Calculated properties

Q: What does DFT-r2SCAN give for La3Ni2Al7 (R-3m)?
A: The E_f is -0.6 eV per atom.